Computed values

formula & symmetry & method & shear sound speed (polycrystalline) [km/s] & Debye temperature from elastic wave velocities [K] \\
\hline
ZnSr₂LaBa & #63 & SevenNet-l3i5 (machine-learned potential) & 1.571 & 148.3 \\